DFT results

We ran PET-OMat-S (machine-learned potential) on Ni-site Fe in hexagonal trinickel silicide (space group P6_3/mmc) (1 of 18 replaced) and found that its ΔE_sub is 0.5 eV.
We ran HSE06 hybrid DFT on a (110) thin film of Ca5ZnIn4 (thickness t ≈ 8 Å) and found that its calculated bandgap energy is 0.0 eV.
We ran r2SCAN meta-GGA on BaSrPt2Al3 (space group Cm) and found that its average distance between Ba and its 15 nearest neighbours is 3.576 Å.
We ran PET-OMat-S (machine-learned potential) on Nb-site La in Nb2AlC MAX phase (space group P6_3/mmc) (1 of 16 replaced) and found that its ΔE_sub is 2.6 eV.